Calculated properties

* ordered Hf0.5Zr0.5O2 [Pc], Sc–Sr complex (ScHf–SrHf), polar orthorhombic phase, Hf and Zr in alternate (001) planes, charge 0, spin 1/2, about C1 symmetry, nucleus: Sc with 7 O at 2.02 to 2.27 Å, part of the defect, 3.75 Å from the atom with the most spin: HSE06 (remark: a lower, rearranged state exists) Voronoi spin population of the atom 0.000 electrons
* Co substituting for W at the coincidence interface of tetragonal WSi2(110) with Ti-terminated TiN(111), one solute atom per 0.71 nm², matched at 4:9 surface cells, rotated by 0.2°, TiN strained by 1.2% and 0.4%: PBEsol (remark: the same calculation in r2SCAN missed its lab check; an idealized interface, with no sites tried inside the TiN; the conductor would break within itself first) change in ideal work of separation per segregant atom, Rice-Wang thermodynamic model, segregant on the TiN fracture surface (negative if embrittling) 2.57 eV
* gaseous Sn(SiH3)2, name: bis(silyl)tin: binary-encounter-Bethe (BEB) theory on G0W0 levels//ωB97X-D3(BJ) (remark: this method missed its lab check) total electron-impact ionization cross section at the peak 15.1 Å²
* gas-phase silylation Ni(dmap)2 + Si2H6 → Ni(SiH3)(dmap) + SiH3OCH(CH2N(CH3)2)(CH3), dmap: 1-dimethylamino-2-propoxide: PBE0-D3(BJ)//ωB97X-D3(BJ) (remark: not checked against measurements; the saddle lies below the separated products; part of the path wasn't followed, so the barrier may be higher) H(TS) − H(reactants) at 298 K, triplet path, reactants at infinite separation 12.2 kJ mol⁻¹
* hydroxyl-covered wurtzite-type ZnO(0001) bearing 5.6 bridge-bonded OH groups per square nanometer, surface Zn atom (bonded to 3 O, and to Cl of the adsorbate; 1.3 Å below the adsorbate-free surface's top heavy atom) beside the adsorbed product of the step O-H* + GaCl3 → O-GaCl2* + HCl, coverage = 0.92/nm2: r2SCAN ΔSCF on r2SCAN+rVV10 geometries (remark: its lab check passed, but had no case like this; the slab has an unscreened polarization field; the slab's own field lowers the top's lines by roughly 0.2 eV against the substrate's; its calibration, in a metal, may not carry over; the product may have lower forms) Zn 2p3/2 BE (vs. E_vac of the adsorbate-free surface, one-point calibration to experiment) 1024.73 eV
* amorphous InGaO_x (In/Ga = 1/2), O atom (bonded to 2 In and 1 Ga; to 2 In and 2 Ga without the defect; 3.98 Å from the defect) at interstitial H (charge -1; as a hydroxyl; nearest metals Ga at 2.4 Å, Ga at 2.5 Å, Ga at 2.6 Å, Ga at 2.6 Å and In at 2.8 Å): LAK on r2SCAN geometries (remark: such values missed their lab check; a learned potential made the glass; metals trap two of the electrons, and in HSE06 such forms are almost never as stable as charge +1; includes a lasting rearrangement of the glass; the sign means little, as η is near 1) NQCC C_Q for ¹⁷O -3.48 MHz
* (-111) surface of monoclinic HfO2, originally clean, then Cl-substituted (O replaced by 2 Cl, 0.8 per nm²), recoil ejection of Hf from the surface, Hf pushed directly away from the surface along its normal, 5 Hf-O and 2 Hf-Cl bonds holding it, 1.77 Å beneath the uppermost atom, 1.31 nm² cell at 0 K: PBEsol on r2SCAN geometries (remark: not checked against measurements) rigid dissociation energy for loss of neutral Hf (no atoms relaxed) 24.59 eV
* WSe2, recoiling Se atom, 2H polytype, bonded to 3 W, 150-atom cell at 0 K, at r2SCAN+rVV10's lattice, kicked along [0.7 0.3 -1 0.48], 31° from pointing at a bonded neighbour, on a line that passes 0.9 Å from the Se atom 4.6 Å ahead, one trajectory after a recoil of 67.5 eV: HSE06 on r2SCAN geometries (remark: not checked against measurements) stored energy E_stored of the displacement damage after structural relaxation 6.89 eV